First-principles data

| Crystal | Functional | Remark | ΔE_seg (reference: most stable solute site in bulk Cu, negative = segregation favored) [eV] |
|---|---|---|---|
| As diffusion within the Σ5 symmetric tilt grain boundary with (210) boundary plane and [001] tilt axis in fcc Cu | DFT-r2SCAN | this method missed its lab check | -0.70 |